Simulation summary

compound & space group & case & functional & remark & energy relative to the P4/mmm ordering with 0% unlike pairs [meV atom⁻¹] \\
\hline
TaVIr2 & P4/mmm & P4/mmm order with 100% unlike pairs & r2SCAN & doubtful & -0.209 \\